4H-SiC, interstitial Cu atom, 4H polytype, +1 charge state, free-carrier scattering neglected, directionally averaged
functional: PBEsol (partly with r2SCAN force constants) + T-matrix and Boltzmann transport
remark: the same calculation in r2SCAN missed its lab check on dopants that give free carriers; the defect's scattering is probably a little low; from a small supercell, whose images affect the defect strongly
defect concentration for a 10% reduction in lattice thermal conductivity at room temperature: 1.7e+18 per cm³
defect concentration for a 50% reduction in lattice thermal conductivity at room temperature: 5.3e+19 per cm³